Simulation summary

A Cd_In center (site 3 of 3) in In3Ga3AlP7 (#160) (substitution level 1/9) was studied in PBEsol (remark: doubtful: it relaxed to a cell whose proportions differ from the given one's by over 8%), where its total spin magnetic moment of the cell equals 0.414 μ_B and its highest spin magnetic moment among all atomic sites equals 0.038 μ_B.
A (100) slab of strontium peroxide (#63) (12.9-Å-thick slab) was studied in r2SCAN, where its EA equals 1.3 eV.
Within HSE03, an isolated sheet of ZrMoSe4 (#8) (1-layer) is found to have a computed smallest direct gap of 0.702 eV.
Within r2SCAN+rVV10, a (100) slab of Sr8Ca (#139) (12.4-Å-thick slab) is found to have a γ_surf of 0.5 J m-2.